DFT results

## InAlP2 in P-4m2, Ca on Al's site
DD-RSH-CAM results
remark: this method missed its lab check on levels
zero-phonon line energy E_ZPL for capture of an electron by the defect with charge 0: 2.13 eV
relaxation energy E_rel (electron capture, initial charge 0): 0.26 eV
avg. phonon energy (e⁻ capture at q = 0): 27 meV
lower limit of the Huang-Rhys parameter for electron capture at q = 0: 9.5
classical electron capture barrier ΔEb (initial charge 0): 3.38 eV
PL peak position for radiative electron capture by the 0 charge state: 1.87 eV

## adsorbate-free Ag(111) surface, ordered monolayer of the thiol C11H22S (R-SH → RS* + ½ H2, R = undec-10-enyl), coverage 4.63 molecules nm⁻², 1 per surface cell
rev-vdW-DF2 results
remark: this kind of calculation missed its lab check; without the metal adatoms that real thiolates bind; such tilts were far too large
θ_tilt of the chains (vs surface normal): 38 deg